Crystal & Symmetry & System & Functional & Remark & Result \\
\hline
Pt-Pb compound Pt$_3$Pb$_7$ & Im$\bar{3}$m & - & PET-OMAD-S (machine-learned potential) & - & V/N 24.9 Å3/atom \\
VPt$_3$S$_8$ (vanadium platinum sulfide) & P$\bar{3}$m1 & substitutional niobium impurity at the platinum site (Nb$_{\mathrm{Pt}}$) (site 1 of 2), 1 in 9 & MACE-MPA-0 (machine-learned potential) & doubtful: it includes the strain energy of another functional's geometry & ΔE$_{sub}$ -1.42 eV \\
Al$_2$AsIn$_3$P$_4$ & C2 & (100) slab, 18.2 Å film & WC & - & calculated minimum direct band gap 0.915 eV \\
AsGa$_4$P$_3$ & I$\bar{4}$2m & substitutional zinc impurity at the gallium site (Zn$_{\mathrm{Ga}}$), 25% Zn & r2SCAN & - & unit-cell parameter a 5.458 Å; c lattice constant 11.10 Å; average distance from the dopant site to its 4 nearest neighbors 2.373 Å; change in average atomic volume -0.778 % \\
SnGe3Si10 & R3m & neutral Ge vacancy (site 1 of 3), 42-atom cell & PBEsol & - & electronic density of states near the Fermi level (within about 0.4 eV) 0.134 states/eV per atom \\
Ir7Rh3 & C2/m & - & OFR2 & - & calculated E$_{gap}$ 0.00 eV \\
CaCl$_2$Cs$_2$I$_2$ & I4/mmm & - & PBEsol & - & conduction-band effective mass 0.46 m₀ \\
PbSnS2 & P3m1 & neutral H interstitial, 36-atom cell & rVV10 & - & maximum host-atom displacement 0.561 Å \\